Formula & System & Functional & Remark & Bader atomic charge of the O atom taking part in the reaction, at the transition state [e] & Bader atomic charge of the H atom taking part in the reaction, at the transition state [e] & Bader atomic charge of the Ru atom taking part in the reaction, at the transition state [e] & Bader atomic charge of the C atom taking part in the reaction, at the transition state [e] \\
\hline
methylated amorphous SiO2 (a model of SiOCH), with 2.8 Si-CH3 and 1.4 OH per nm² & reaction [C4H10O3Si]H* + Ru(EtCp)2 → [C4H10O3Si]Ru(EtCp)* + EtCpH (Ru(EtCp)2 = bis(ethylcyclopentadienyl)ruthenium) at a full inhibitor layer of butyltrihydroxysilane (bound by Si(nBu)(OH)3 → SiC4H11O3* + H*; 2.8 per nm²), less one molecule per cell,, 1.45 nm² cell & r2SCAN+rVV10 & an unconfirmed saddle; one patch of a glass that a learned potential made; the slab may have a lower form & -1.44 & 0.44 & 0.75 & -0.19 \\